First-principles data

- H3O⁺-promoted hydrolysis of the Si–N bond of the Si3N4 model cluster Si(NH2)2(OH)-NHSiH3 in water, associative attack at 1 molar etchant, with 4 more water molecules included explicitly: r2SCAN-D4/SMD//B3LYP-D4 (remark: this method missed its lab check; in ωB97M-V/SMD it lies below a neighboring minimum, so is no barrier from that side) TS2 free energy referenced to the free reactants (H-transfer step, T = 25 °C) -24.0 kJ/mol, free energy at 25 °C of the third activated complex (2 hydrogen transfers) with the separated reactants taken as zero -26.6 kJ/mol
- SiH3CH3* → SiH2CH3* + H* step on a NiSi(111) slab with Ni/Si termination and 1.9 acac per nm² already adsorbed, 1.54 nm² cell, acac: acetylacetonate: RPBE//rev-vdW-DF2 (remark: the clean surface's cell may differ in width; it binds differently on the clean surface) E_TS(covered) − E_TS(clean), both relative to the gas phase 0.23 eV
- amorphous InGaZnO_x (In/Ga/Zn molar ratio 2/1/2), 28 Zn atoms, defect-free quenched configuration #6: HSE06 on r2SCAN geometries (remark: such values missed their lab check; a learned potential made the glass) mean absolute ⁶⁷Zn quadrupolar coupling constant C_Q over all sites 19.5 MHz, magnitude of the ⁶⁷Zn quadrupole coupling constant C_Q averaged over the 23 atoms with 4 O nearest neighbors 18.8 MHz, magnitude of the ⁶⁷Zn quadrupole coupling constant C_Q averaged over the 5 atoms with 5 O nearest neighbors 23.1 MHz
- HfO2 in Pca21, La on Hf's site next to Ta on Hf's site, in its lowest form at each charge: hybrid DFT (HSE06) (remark: not checked against measurements) relaxation volume (charge state -1, electron reservoir at the VBM) 12.9 Å3, relaxation volume for q = -1, E_F at the CBM 11.5 Å3
- Hf at the fcc Rh Σ5 (210)[001] symmetric tilt GB, solute coverage of one atom per 0.81 nm²: DFT-PBEsol (remark: only its sign in r2SCAN was checked against measurements) solute-induced change in the work of separation per solute atom in the Rice-Wang model, lowest-energy site on either fracture surface (negative = embrittling) 0.24 eV
- near-interface interstitial H atom in the Al2O3-on-Al0.25Ga0.75N(0001) stack, a-Al2O3 on N-face Al0.25Ga0.75N(000-1), interface 2, 4.6 Å into the a-Al2O3, 1 O neighbours for q = +1, 2 Al for q = -1: HISS (remark: one site in one model; shallow levels aren't counted; its depth differs with its charge) thermodynamically stable charge state for E_F at the Al0.25Ga0.75N valence band maximum 1 e, stable charge state for the Fermi level at the Al0.25Ga0.75N conduction band minimum -1 e
- Mo(110) + 0.5 ML O (3-fold hollow, 2×1), one impact of a neutral 25 eV Ar atom, incident along the normal, on a line that passes 0.97 Å from Mo 0.1 Å below the top and 1.70 Å from Mo at the top, slab at 0 K, at the moment of the greatest force on the projectile: RPBE on r2SCAN geometries (remark: not checked against measurements; one trajectory, not a mean) potential energy V (zero for the slab at rest with the projectile far away) 15.79 eV
- vanadium disilicide (VSi2) in P6222, cleavage fracture on (10-11) planes, C40-type, non-planar (corrugated) cut, the halves interpenetrating by 0.03 Å, both faces Si-terminated: DFT (r2SCAN) (remark: this cut was chosen for its relaxed work, and a flat one may break fewer bonds) areal density of broken bonds 59.3 per nm²
- a-In-Zn-O (cation ratio In:Zn = 1:1), O atom (bonded to 2 In and 1 Zn at 1.88 to 2.10 Å), defect-free quenched configuration #6: DFT (r2SCAN) (remark: such values missed their lab check; a learned potential made the glass) ¹⁷O quadrupole coupling constant (C_Q) 4.03 MHz, quadrupolar asymmetry parameter η_Q 0.73
- θ-TaN(0001), with a full layer of NH in the places of the next N, band of the bend of NH bonded to three Ta (mixed with the symmetric Ta-N stretch of NH bonded to three Ta; the 2nd highest in wavenumber of 3 such; 10 modes per cell), in-plane cell area of 0.9 nm²: DFT-PBEsol (remark: not checked against measurements; this method's intensities are noisy here, and weak ones by twofold or more; an idealized termination) IR intensity per cell from the dynamic dipole normal to the surface 0.0 km/mol
- gaseous TiF2(NH2), name: amidodifluorotitanium: G0W0@ωB97X-D3(BJ)//ωB97X-D3(BJ) (remark: not checked against measurements) vertical ionization energy from occupied level 7 (counted from the HOMO, degenerate levels as one) 15.6 eV, vertical ionization energy from occupied level 8 (counted from the HOMO, degenerate levels as one) 16.9 eV, vertical ionization energy from occupied level 9 (counted from the HOMO, degenerate levels as one) 26.5 eV, vertical ionization energy from occupied level 10 (counted from the HOMO, degenerate levels as one) 35.4 eV
- reaction SiHCl3* → SiCl3* + H* on Co/Si-terminated CoSi(100) precovered with 1.9 (EtCp) per nm², in-plane cell area 1.56 nm²: RPBE//rev-vdW-DF2 (remark: it may split as it lands; the reactant is unbound in this method, so this means little) activation energy from the adsorbed reactant 0.80 eV
- Al1 C1 Ta2 in P63/mmc, Ni at the Al position: optB86b-vdW on r2SCAN geometries (remark: not checked against measurements) dissolution energy of Ni with elemental bulk Ni and Al as reference states 0.83 eV
- V_O near the orthorhombic Hf0.5Zr0.5O2(100)/amorphous Al2O3 interface, a-Al2O3 side, 1.3 Å from interface 1, site with 3 Al nearest neighbors: HISS (remark: one site in one model; includes a wider rearrangement of the stack; not converged with the cell's size; a lower structure may be missing; the same calculation in HSE06 missed its lab check) (+2/0) charge transition level above the VBM of orthorhombic Hf0.5Zr0.5O2 4.60 eV
- *HCOOH → *CHOH + *O on Ru(0001) predosed with oxygen to 5.9 atoms nm⁻², in-plane cell area 1.02 nm²: optB88-vdW//rev-vdW-DF2 (remark: the same calculation in rev-vdW-DF2 missed its lab check on clean surfaces' barriers; the barrier may be too high, as the path starts above the reactants' lowest state) activation energy from the adsorbed reactant 1.22 eV, reverse activation energy relative to the separately adsorbed products 0.87 eV, E_TS(covered) − E_TS(clean), both relative to the gas phase 0.41 eV
- zinc monoxide (ZnO), Ag at the Zn position complexed with Na at the Zn position, charge -1, spin 1/2, about Cs symmetry, nucleus: Zn with 4 O at 1.92 to 1.98 Å, 3.11 Å from the atom with the most spin, mean of 2 alike: PBEsol on HSE06 geometries (remark: sensitive to the k-mesh; the isotropic part lacks core polarization) a_iso(⁶⁷Zn) -2.79 MHz, Zn-67 anisotropic HFCC A_dip (A∥ = A_iso + 2A_dip) -0.95 MHz
- ligand loss from adsorbed Al(N(CH3)2) yielding one Al adatom and adsorbed N(CH3)2 on Al-terminated Ni2Al3(10-11): harmonic transition-state theory on optB88-vdW//rev-vdW-DF2 (remark: the same calculation in rev-vdW-DF2 missed its lab check on barriers) log10(k_f/s⁻¹) at 200 °C 6.3, log10(k_f/s⁻¹) at 300 °C 7.5, log10(k_f/s⁻¹) at 400 °C 8.4, base-10 logarithm of the per-site reverse rate constant in s⁻¹ at 300 °C and unit coverages 3.1
- a Si dangling bond (backed by three N) with P in place of the Si near the interface of Si3N4 on the polar faces of Al0.25Ga0.75N, 5.1 Å into the amorphous Si3N4 from interface 2, the N face, (000-1), of Al0.25Ga0.75N against Si3N4: DFT (r2SCAN) (remark: one site in one model; shallow levels aren't counted; the defect moves or rebonds away from this site) thermodynamically stable charge state for E_F at the Al0.25Ga0.75N valence band maximum 2 e, stable charge state for the Fermi level at the Al0.25Ga0.75N conduction band minimum -1 e
- hexagonal MoSi2(10-11) surface (Si-terminated) containing one Sb-on-Mo point defect at a depth of 1.2 Å, Sb shifts off the site during geometry optimization: RPBE on rescaled rev-vdW-DF2 geometries (remark: the same calculation in rev-vdW-DF2 missed its lab check on pure metals; metastable, as the impurity lies lower away from the site) substitution energy of Sb for Mo (Sb referenced to gas-phase SbH3 minus 3/2 H2, Mo to solid Mo) 0.62 eV, solute segregation energy (zero at the corresponding site 4.6 Å deep, negative where this site is more stable) -4.17 eV
- Ge4 S3 Se1 in P-1, Cr in an interstitial position, alloy with an ordered atomic arrangement: r2SCAN+rVV10 with HSE06 band edges (remark: a lower state may be missing; less sure for a partly filled d or f shell) E(+2/+1) - E_VBM 0.56 eV, E_CBM - E(+2/+1) 1.05 eV, E(+1/0) - E_VBM 0.99 eV, E_CBM - E(+1/0) 0.63 eV, E(0/−1) - E_VBM 1.34 eV, E_CBM - E(0/−1) 0.28 eV
- hafnium zirconate (HfZrO4) in Pc, Ga at the Hf position complexed with La at the Zr position, polar orthorhombic phase, Hf and Zr in alternate (001) planes, charge -2, atom: O with 1 Hf at 2.03 Å and 2 Zr at 2.11 to 2.12 Å, 2.7 Å from the defect: r2SCAN ΔSCF (remark: such values missed their lab check) O 1s BE shift referenced to the same crystallographic site in the pristine host -0.85 eV, O 1s BE shift referenced to the mean over O sites in the pristine host -0.63 eV, initial-state component of the oxygen 1s XPS chemical shift, referenced to the same crystallographic site in the defect-free host -0.83 eV, final-state contribution to the O 1s core-level shift relative to the same site in the perfect crystal -0.02 eV
- entrance-channel complex of the gas-phase Hf(CH3O)4 + CH3CH2OH → Hf(CH3CH2O)(CH3O)3 + CH3OH protolysis, 2S+1 = 1: ωB97X-D3(BJ) entropy change from the isolated reactants at 298 K and 1 bar -166.2 J/(mol K), Σq_Hirshfeld (atoms of reactant 1) -0.19 e
- amorphous InGaZnO_x (In/Ga/Zn molar ratio 5/1/6), Ga atom (bonded to 4 O at 1.85 to 1.90 Å), defect-free quenched configuration #5: HSE06 on r2SCAN geometries (remark: such values missed their lab check; a learned potential made the glass; the sign means little, as η is near 1) quadrupole interaction constant C_Q of the ⁷¹Ga nucleus 25.9 MHz
- 4H-SiC(0001), with one OH on each top Si atom, band of the Si-O stretch of OH bonded to Si (the higher in wavenumber of 2 such; one mode per cell), 1.0 nm² cell: DFT-PBEsol (remark: an idealized termination) mean bond length ⟨r⟩ of the stretching bonds 1.665 angstrom